[DFT-HSE06] Ba24AuIn16P31 (P1), carriers: holes (remark: or more): HSE06 hole effective mass along the heaviest direction without SOC = 50 m_e